DFT results

HSE06 predicts that BaYP2O8 (P-3m1) has a N(E) within ~0.4 eV of EF of 0.668 states/eV per atom. HSE06 predicts that a (100) film of Ni2AuGa (about 9 Å thick (on the ordered crystal's own axes), with Co for the outermost Ni) has a total magnetic moment per atom of 0.45 μ_B/atom.